CH3CH2OH on Ru(0001) + 1.9 chd/nm² precoverage (1.59 nm² cell, chd: 1,3-cyclohexadiene) was studied in r2SCAN+rVV10//rev-vdW-DF2 (remark: the same calculation in rev-vdW-DF2 missed its lab check on clean surfaces; the clean surface's cell may differ in width), where its coverage-induced change in adsorption energy from the clean surface (positive if weaker) equals 0.34 eV.
Within PBEsol ΔSCF on r2SCAN+rVV10 geometries, an N atom (bonded to 2 C and Si) of intact adsorbed SiH3(NiPr2) on bare β-Si3N4(0001) (coverage 0.67 per nm²) (remark: its lab check passed, but had no case like this; the surface is metastable, as it has a lower form; at best metastable, as a reacted form is lower) is found to have a N 1s binding energy (referenced to the vacuum level of the adsorbate-free surface, calibrated to one measured line) of 404.95 eV and a N 1s binding energy shift relative to the substrate peak of 2.14 eV.
Within DFT-r2SCAN, an O atom (neighbours Ga at 1.87 Å (which has 4 O), Ga at 1.88 Å (4 O), Zn at 2.00 Å (4 O); 3.69 Å from the defect) at interstitial H (charge -1; as H on metal; nearest metals Zn at 1.7 Å, Ga at 1.9 Å, Ga at 2.8 Å, In at 2.8 Å and Zn at 2.9 Å) in amorphous In-Ga-Zn-O (In:Ga:Zn = 1:3:6) (remark: such values missed their lab check; a learned potential made the glass; usually not the lowest form at this charge) is found to have a ¹⁷O NMR quadrupolar coupling parameter C_Q of 5.01 MHz and an asymmetry ηQ of the quadrupole coupling tensor of 0.50.
a single S adatom on bare NiSi(010), in the setting Pnma, whose b is the shortest axis was studied in transition-state theory on r2SCAN+rVV10 (remark: this method missed its lab check on barriers; probably depends on the cell's size; the thin slab distorts; the surface is metastable, as it has a lower form), where its k_hop,2 per path, second-easiest direction (T = 25 °C) equals 3.2e-14 s⁻¹, its k_hop,2 per path, second-easiest direction (T = 100 °C) equals 6e-09 s⁻¹, its k_hop,2 per path, second-easiest direction (T = 250 °C) equals 0.0061 s⁻¹ and its k_hop,2 per path, second-easiest direction (T = 400 °C) equals 13 s⁻¹.
Within r2SCAN on r2SCAN+rVV10 geometries, the reaction Mg-O + HF → Mg-F + H-O of one molecule with one Mg-O bond in vitreous MgAl2O4 (at one 2.01 Å bond picked for a low transition state, with the attacked Mg bonded to 5 O, and the leaving O to 2 Al and 1 Mg at angles of 98° and 151° to the bond) (remark: the same calculation in r2SCAN+rVV10 missed its lab check on reaction energies; a learned potential made the glass; other bonds change too; the search is unsure in glasses with a metal; the attacked bond doesn't fully break) is found to have an E(product) − E(empty glass) − E(free molecule) of -0.88 eV.
Within DFT-HSE06, the Fe(Ga)-Si(Ga) complex in hexagonal gallium nitride (charge +1, spin 5/2, about C1 symmetry, nucleus: Ga with 4 N at 1.94 to 1.96 Å, 3.19 Å from the atom with the most spin) is found to have a CQ(⁶⁹Ga) of 4.83 MHz, an asymmetry of the EFG tensor of 0.28, a net spin within the atom's Voronoi cell of 0.009 electrons, a s contribution to the site's PAW-sphere spin magnetisation of 0.002 electrons, a spin-up minus spin-down p occupation in the atom's PAW sphere of 0.005 electrons and a d-projected spin magnetization within the atom's PAW sphere of 0.003 electrons.
BAs (F-43m) with O on 3.12% of the As sites (1.1×10²¹ cm⁻³) (periodic array of neutral dopants, at the undoped r2SCAN lattice, site symmetry mm2, no spin-orbit coupling) was studied in TASK on r2SCAN geometries (remark: not checked against measurements; another form is close in energy, and other methods may prefer it), where its zone-folding-corrected conduction-band group velocity relative to the undoped band's, at the Fermi level that one electron per dopant would give equals 0.89, its unfolded conduction-band spectral weight at the Fermi level expected for one electron per dopant equals 73 %, its relative O weight in conduction-band states at the one-electron-per-dopant filling level equals 0.8 % and its projected weight of the undoped conduction band on the atom to be replaced, at the level one electron per dopant would reach equals 1.8 %.
Within DFT-HSE06, a V_O–N complex near the m-HfO2(001)/a-SiO2 interface (0.6 Å into the amorphous SiO2 from interface 1) (remark: one site in one model; not checked against measurements) is found to have a dissociation energy for release of a free N atom, defect charge q = 0 in both initial and final states of 4.71 eV, a dissociation energy for release of a free N atom, defect charge q = -1 in both initial and final states of 7.95 eV, a binding energy (positive if bound) relative to a free N atom (Fermi level at mid-gap of monoclinic HfO2) of 2.68 eV and a binding energy (positive if bound) relative to a free N atom (Fermi level at the CBM of monoclinic HfO2) of 7.95 eV.